When Ru₃Pd₂Ge₂Si₃ (#65) (4.5 GPa) is calculated with DFT (PBE), the calculated band gap is 0.00 eV. We ran PET-OMat-S (machine-learned potential) on 1T-FeCl₂ (remark: doubtful: it includes the strain energy of another functional's geometry) and found that its energy of formation is -0.88 eV per atom. Measurements on FeCl2 (lawrencite, R-3m) find a formation enthalpy of -1.181 eV/atom (298 K).